According to r²SCAN+rVV10, NbHg4Cl6 (space group P-31m, No. 162) has a ratio of the second-largest to the largest principal plasma energy of 1. According to r2SCAN meta-GGA, BiSr (space group P6_3/mmc, No. 194) has a ratio of the second-largest to the largest principal plasma energy of 0.16. At the r2SCAN meta-GGA level, AuRa (space group Pm-3m, No. 221) shows a ratio of the second-largest to the largest principal plasma energy of 1. At the r²SCAN+rVV10 level, Na2CdSn (space group P63/mmc) (remark: only rough, in a semimetal) shows a ratio of the second-largest to the largest principal plasma energy of 1. At the r²SCAN+rVV10 level, GeNb3S6 (space group P63/mcm) shows a ratio of the second-largest to the largest principal plasma energy of 1. At the r²SCAN+rVV10 level, Cu2KS2 (space group I4/mmm, No. 139) shows a ratio of the second-largest to the largest principal plasma energy of 1. According to r2SCAN meta-GGA, AlBeB (space group F-43m, No. 216) (remark: only rough, in a semimetal) has a ratio of the second-largest to the largest principal plasma energy of 1. At the r²SCAN+rVV10 level, MgAs (space group F-43m, No. 216) shows a ratio of the second-largest to the largest principal plasma energy of 1.